Simulation summary

DFT-r2SCAN gives Sr2BiIrO6(111) surface (space group P21/c) (O termination above O) an outer atoms move out from slab middle (O) of -0.22 Å.
DFT-HSE06 predicts that V_{O} in AgSnO(PO4) (space group C2/c) (crystallographic site 8f, atomic coordinates (0.18, 0.42, 0.9)) (remark: further charges may be stable) has a transition level above valence band (+2/0) of 1.99 eV, a transition level below conduction band (+2/0) of 1.20 eV, a transition level above valence band (0/-2) of 3.14 eV and a transition level below conduction band (0/-2) of 0.05 eV.
r2SCAN+rVV10 with HSE06 band edges gives Li on Cd's site in CdZnSe2 (space group I-42d) (in the growth that favours it most) a formation energy with Fermi level at valence band top (charge +1) of 1.29 eV, a formation energy with Fermi level at valence band top (charge 0) of 1.05 eV and a formation energy with Fermi level at valence band top (charge -1) of 1.12 eV.
DFT-r2SCAN gives interstitial Cl diffusion in 3C-silicon carbide (charge state -1) (remark: At the lowest form or the saddle a carrier is only weakly bound, and spreads over much of the supercell) a migration barrier (in all three dimensions) of 1.43 eV.
DFT-r2SCAN predicts that the Sc_{Hf}–Ti_{Hf} complex in ordered Hf0.5Zr0.5O2 (space group Pc) (ordered alloy) (remark: the host may rearrange around Sc_Hf–Ti_Hf(+1); the host may rearrange around Sc_Hf–Ti_Hf(+2)) has a transition level above valence band (+2/+1) of -0.21 eV.
r2SCAN with HSE06 band edges gives Zr_{Y} in trigonal yttrium oxysulphide an emission width at 300 K (hole capture at charge 0) of 0.58 eV.
r2SCAN+rVV10 with HSE06 band edges gives H_{i} in HgZn2Se3 (space group Cc) (in the growth environment that most promotes this defect) a formation energy with Fermi level at valence band top (charge +1) of 0.63 eV, a formation energy with Fermi level at valence band top (charge 0) of 2.06 eV and a formation energy with Fermi level at valence band top (charge -1) of 3.75 eV.
DFT-HSE06 gives N_{i} in tantalum(V) nitride (Ta3N5) (space group Cmcm) a zero phonon line (hole capture at charge 0) of 1.15 eV, a relaxation energy (hole capture at charge 0) of 1.11 eV, a mean phonon energy (hole capture at charge 0) of 64 meV, a lower bound on the Huang Rhys factor (hole capture at charge 0) of 17.4 and a classical barrier to nonradiative capture (hole capture at charge 0) of 0.00 eV.